| Compound | Space group | Functional | Remark | Enthalpy of mixing ΔH_mix with respect to pure P63/mmc strontium and P63/mmc magnesium [meV per atom] |
|---|---|---|---|---|
| MgSr7 | No. 187 | PBE+D3(BJ) | doubtful: it includes the strain energy of another functional's geometry | 38.77 |
| MgSr | No. 65 | DFT (PBE) | doubtful: the cell and its end members may not have kept one structure | -55.27 |